Calculated properties

Ba2HgO3 in R-3m
functional: SCAN+rVV10
V/N: 22.4 A^3/atom